Computed values

At the LDA level, CdLi2SiTe4 (space group I-42m) shows an elastic constant C13 of 28.16 GPa, an elastic constant C33 of 38.79 GPa, an elastic constant C44 of 10.42 GPa, a Poisson's ratio (Hill average) of 0.361, a longitudinal speed of sound in a polycrystal of 3.184 km/s and a transverse speed of sound in a polycrystal of 1.485 km/s.

According to r2SCAN, La2AsSe (space group P4/mmm) has an elastic constant C13 of 22.26 GPa, an elastic constant C33 of 174.4 GPa, an elastic constant C44 of 27.93 GPa, a Poisson's ratio (Hill average) of 0.259, a longitudinal speed of sound in a polycrystal of 4.569 km/s and a transverse speed of sound in a polycrystal of 2.607 km/s.

According to LDA, AlGeSbSe (space group P3m1) has an elastic constant C13 of 16.52 GPa, an elastic constant C33 of 24.13 GPa, an elastic constant C44 of 10.37 GPa and a Poisson's ratio (Hill average) of 0.249.

According to PBEsol, Pb2CdSSe2 (space group P-3m1) has an elastic constant C13 of 48.23 GPa, an elastic constant C33 of 84.87 GPa, an elastic constant C44 of 30.95 GPa, a Poisson's ratio (Hill average) of 0.323, a longitudinal speed of sound in a polycrystal of 3.473 km/s and a transverse speed of sound in a polycrystal of 1.774 km/s.

At the PBEsol level, Rh2SrZr (space group P4/mmm) shows an elastic constant C13 of 66.23 GPa, an elastic constant C33 of 163.7 GPa, an elastic constant C44 of 31.86 GPa, a Poisson's ratio (Hill average) of 0.330, a longitudinal speed of sound in a polycrystal of 4.367 km/s and a transverse speed of sound in a polycrystal of 2.200 km/s.

At the HSE06+D3(BJ) level, GaIn5S3Se3 (space group P3m1) shows an elastic constant C13 of 15.44 GPa, an elastic constant C33 of 44.72 GPa, an elastic constant C44 of 13.46 GPa and a Poisson's ratio (Hill average) of 0.259.

At the PBEsol level, CsRhSe2 (space group R3m) shows an elastic constant C13 of 35.02 GPa, an elastic constant C33 of 85.41 GPa, an elastic constant C44 of 27.30 GPa, a Poisson's ratio (Hill average) of 0.281, a longitudinal speed of sound in a polycrystal of 3.863 km/s and a transverse speed of sound in a polycrystal of 2.133 km/s.

At the PBEsol level, GaNbO4 (space group I-4m2) shows an elastic constant C13 of 143.0 GPa, an elastic constant C33 of 188.8 GPa, an elastic constant C44 of 33.84 GPa, a Poisson's ratio (Hill average) of 0.378, a longitudinal speed of sound in a polycrystal of 6.879 km/s and a transverse speed of sound in a polycrystal of 3.048 km/s.

At the SOGGA level, Al2InN4Sc (space group R-3m) shows an elastic constant C13 of 97.48 GPa, an elastic constant C33 of 493.9 GPa, an elastic constant C44 of 136.5 GPa, a Poisson's ratio (Hill average) of 0.228, a longitudinal speed of sound in a polycrystal of 8.757 km/s and a transverse speed of sound in a polycrystal of 5.202 km/s.

According to PBEsol, As2Mg2NaRb (space group P4mm) has an elastic constant C13 of 14.36 GPa, an elastic constant C33 of 22.21 GPa, an elastic constant C44 of 9.42 GPa, a Poisson's ratio (Hill average) of 0.241, a longitudinal speed of sound in a polycrystal of 3.615 km/s and a transverse speed of sound in a polycrystal of 2.112 km/s.

At the PBEsol level, RbAuF6 (space group R-3m) shows an elastic constant C13 of 6.52 GPa, an elastic constant C33 of 31.66 GPa, an elastic constant C44 of 3.82 GPa, a Poisson's ratio (Hill average) of 0.316, a longitudinal speed of sound in a polycrystal of 2.097 km/s and a transverse speed of sound in a polycrystal of 1.087 km/s.

According to HSE06, Ba2O6TlV (space group I4/m) (remark: doubtful) has an elastic constant C13 of 104.9 GPa, an elastic constant C33 of 238.1 GPa, an elastic constant C44 of 72.14 GPa, a Poisson's ratio (Hill average) of 0.297, a longitudinal speed of sound in a polycrystal of 5.668 km/s and a transverse speed of sound in a polycrystal of 3.044 km/s.

At the PBEsol level, Ca3Fe2PbO9 (space group P-3m1) shows an elastic constant C13 of 49.39 GPa, an elastic constant C33 of 88.51 GPa, an elastic constant C44 of 55.64 GPa, a largest spin moment on one atom of 2.206 μB, a Poisson's ratio (Hill average) of 0.237 and a longitudinal speed of sound in a polycrystal of 5.442 km/s.

According to PBEsol, Hf2Pt2SbTl (space group I-42d) has an elastic constant C13 of 114.2 GPa, an elastic constant C33 of 217.3 GPa, an elastic constant C44 of 70.07 GPa, a Poisson's ratio (Hill average) of 0.317, a longitudinal speed of sound in a polycrystal of 4.056 km/s and a transverse speed of sound in a polycrystal of 2.100 km/s.

According to PBEsol, CrMgTi2 (space group P4/mmm) has an elastic constant C13 of 70.99 GPa, an elastic constant C33 of 83.33 GPa, an elastic constant C44 of 35.55 GPa, a Poisson's ratio (Hill average) of 0.365, a longitudinal speed of sound in a polycrystal of 5.370 km/s and a transverse speed of sound in a polycrystal of 2.477 km/s.

According to PBEsol, Sc4RhIn (space group P4/mmm) has an elastic constant C13 of 71.61 GPa, an elastic constant C33 of 72.51 GPa, an elastic constant C44 of 55.19 GPa, a largest spin moment on one atom of 0.379 μB, a Poisson's ratio (Hill average) of 0.344 and a longitudinal speed of sound in a polycrystal of 4.553 km/s.

According to PBEsol, K2HgSiSe4 (space group I-42m) has an elastic constant C13 of 9.95 GPa, an elastic constant C33 of 71.93 GPa, an elastic constant C44 of 7.26 GPa, a Poisson's ratio (Hill average) of 0.295, a longitudinal speed of sound in a polycrystal of 2.827 km/s and a transverse speed of sound in a polycrystal of 1.524 km/s.

At the PBEsol level, Bi2CsRbSr2 (space group P4mm) shows an elastic constant C13 of 11.09 GPa, an elastic constant C33 of 24.86 GPa, an elastic constant C44 of 4.51 GPa, a Poisson's ratio (Hill average) of 0.296, a longitudinal speed of sound in a polycrystal of 2.266 km/s and a transverse speed of sound in a polycrystal of 1.220 km/s.

At the HSE06 level, Al2AuNi (space group P3m1) shows an elastic constant C13 of 95.84 GPa, an elastic constant C33 of 225.8 GPa, an elastic constant C44 of 47.99 GPa, a Poisson's ratio (Hill average) of 0.375, a longitudinal speed of sound in a polycrystal of 4.341 km/s and a transverse speed of sound in a polycrystal of 1.942 km/s.

At the r2SCAN+rVV10 level, Hf2S3Se3Ti (space group P3m1) shows an elastic constant C13 of 9.06 GPa, an elastic constant C33 of 37.60 GPa, an elastic constant C44 of 11.27 GPa and a Poisson's ratio (Hill average) of 0.216.

At the HSE06 level, B3NP2 (space group P3m1) shows an elastic constant C13 of 62.67 GPa, an elastic constant C33 of 554.6 GPa, an elastic constant C44 of 166.1 GPa, a Poisson's ratio (Hill average) of 0.204, a Vickers hardness (empirical estimate) of 23.02 GPa and a longitudinal speed of sound in a polycrystal of 11.48 km/s.

At the rVV10 level, InO3Sn (space group P-31m) shows an elastic constant C13 of 49.62 GPa, an elastic constant C33 of 100.7 GPa, an elastic constant C44 of 12.27 GPa, a Poisson's ratio (Hill average) of 0.357, a longitudinal speed of sound in a polycrystal of 4.602 km/s and a transverse speed of sound in a polycrystal of 2.172 km/s.

At the PBEsol level, SbSc2Te (space group P4/mmm) shows an elastic constant C13 of 20.03 GPa, an elastic constant C33 of 178.7 GPa, an elastic constant C44 of 24.61 GPa, a Poisson's ratio (Hill average) of 0.268, a longitudinal speed of sound in a polycrystal of 4.647 km/s and a transverse speed of sound in a polycrystal of 2.614 km/s.

According to PBEsol, PbGaAlSe4 (space group P4/nbm) has an elastic constant C13 of 20.83 GPa, an elastic constant C33 of 95.44 GPa, an elastic constant C44 of 21.18 GPa, a Poisson's ratio (Hill average) of 0.272, a longitudinal speed of sound in a polycrystal of 3.362 km/s and a transverse speed of sound in a polycrystal of 1.882 km/s.

According to PBEsol, Cl2F2K2Pb (space group I4/mmm) has an elastic constant C13 of 10.70 GPa, an elastic constant C33 of 35.29 GPa, an elastic constant C44 of 5.85 GPa, a Poisson's ratio (Hill average) of 0.312, a longitudinal speed of sound in a polycrystal of 3.380 km/s and a transverse speed of sound in a polycrystal of 1.767 km/s.

At the HSE06 level, BaHfBi2 (space group R-3m) shows an elastic constant C13 of 35.94 GPa, an elastic constant C33 of 81.25 GPa, an elastic constant C44 of 38.98 GPa, a Poisson's ratio (Hill average) of 0.266, a longitudinal speed of sound in a polycrystal of 3.048 km/s and a transverse speed of sound in a polycrystal of 1.720 km/s.

According to LDA, SeSnZn (space group P3m1) has an elastic constant C13 of 49.45 GPa, an elastic constant C33 of 102.1 GPa, an elastic constant C44 of 35.38 GPa, a Poisson's ratio (Hill average) of 0.296, a longitudinal speed of sound in a polycrystal of 3.869 km/s and a transverse speed of sound in a polycrystal of 2.080 km/s.

At the PBEsol level, BaRhCu2 (space group R-3m) shows an elastic constant C13 of 19.22 GPa, an elastic constant C33 of 108.9 GPa, an elastic constant C44 of 8.83 GPa, a Drude plasma energy (mean over directions) of 4.016 eV, a Drude plasma energy (in the basal plane) of 4.586 eV and a Drude plasma energy (along c) of 2.516 eV.

According to PBEsol, Na6OS2 (space group P-3m1) has an elastic constant C13 of 23.67 GPa, an elastic constant C33 of 60.20 GPa, an elastic constant C44 of 25.55 GPa, a Poisson's ratio (Hill average) of 0.232, a longitudinal speed of sound in a polycrystal of 5.389 km/s and a transverse speed of sound in a polycrystal of 3.182 km/s.

According to SG4, MgSc2Sn (space group P4/mmm) has an elastic constant C13 of 55.79 GPa, an elastic constant C33 of 97.00 GPa, an elastic constant C44 of 62.82 GPa, a Drude plasma energy (mean over directions) of 3.537 eV, a Drude plasma energy (in the basal plane) of 3.761 eV and a Drude plasma energy (along c) of 3.041 eV.

According to PBEsol, Mo2GaC (space group P-6m2) has an elastic constant C13 of 137.5 GPa, an elastic constant C33 of 428.9 GPa, an elastic constant C44 of 177.6 GPa, a Drude plasma energy (mean over directions) of 4.504 eV, a Drude plasma energy (in the basal plane) of 5.054 eV and a Drude plasma energy (along c) of 3.124 eV.

According to PBEsol, Cs2GeMgTe4 (space group I-42m) has an elastic constant C13 of 7.47 GPa, an elastic constant C33 of 47.67 GPa, an elastic constant C44 of 6.73 GPa, a Poisson's ratio (Hill average) of 0.295, a longitudinal speed of sound in a polycrystal of 2.385 km/s and a transverse speed of sound in a polycrystal of 1.286 km/s.